BEEF-vdW predicts that LaPdMnGe₂ (I-4m2, no. 119) (at 5 GPa) has a density of states N(E) averaged over approximately E_F ± 0.2 eV of 0.462 states/eV per atom, a spin polarization ratio near the Fermi energy of -1.54 % and a largest local spin magnetic moment μ_spin of 3.473 μ_B.